DFT results

According to r2SCAN+D3(BJ), tetragonal SrBaLiNaH6 (space group I-4m2) (remark: doubtful: it includes the strain energy of another functional's geometry) has an energy of mixing from NaLiBa2H6 and NaLiSr2H6 in the Fm-3m structure of 5.129 meV/atom.